DFT results

[r2SCAN meta-GGA] monoclinic Y₂Co₂SnGeC (Cm): stiffness matrix element C44 = 83.8 GPa, stiffness matrix element C55 = 51.9 GPa, stiffness matrix element C66 = 52.6 GPa, stiffness matrix element C15 = 3.6 GPa, stiffness matrix element C25 = 11.0 GPa, stiffness matrix element C35 = -12.4 GPa
[r2SCAN meta-GGA] LiCuF3 (Cc): average electron effective mass = 16.00 m_0